Computed values

When Mg2HgCdSe4 (I-42m) is calculated with derived from AMSET without the carriers' screening of phonons (r2SCAN's bands fitted to HSE06's, with spin-orbit coupling), and from the phonons' Boltzmann equation (r2SCAN+rVV10), the peak figure of merit with holes at 600 K for the lattice scaled from 300 K is 0.368.

We ran derived from AMSET without the carriers' screening of phonons (r2SCAN's bands fitted to HSE06's, with spin-orbit coupling), and from the phonons' Boltzmann equation (r2SCAN+rVV10) on Mg₃TeSe₂ (Cmc2₁, No. 36) (temperature: 600, bands: hse06, carriers: holes, doping: 19) and found that its peak figure of merit with holes at 600 K for the lattice scaled from 300 K is 0.0407.